- Cr8MnCu3Se16 [R3m]: r2SCAN meta-GGA ⟨q_Bader⟩(Cu) 0.50 e, ⟨q_Bader⟩(Mn) 1.14 e, ⟨q_Bader⟩(Cr) 1.25 e, ⟨q_Bader⟩(Se) -0.79 e
- PtMgCa [P-62m]: r2SCAN meta-GGA stiffness coefficient c11 106 GPa, stiffness coefficient c12 43.1 GPa, stiffness coefficient c13 53.6 GPa, stiffness coefficient c33 102 GPa, stiffness coefficient c44 40.7 GPa
- GaK3O3 [C2/m]: r2SCAN meta-GGA O 2p electron count per atom (filled states) 5.2, occupied O 2p band centre relative to the VBM -0.97 eV
- CuCe2CsSeS3 [Cmcm]: r2SCAN+rVV10 absolute value of eQV_zz/h at the copper nucleus 10.4 MHz, highest nuclear quadrupole resonance frequency of copper 5.19 MHz, main component Vzz of the EFG tensor at Se 1.23 ×10²¹ V/m², EFG asymmetry parameter η at the Se site 0.88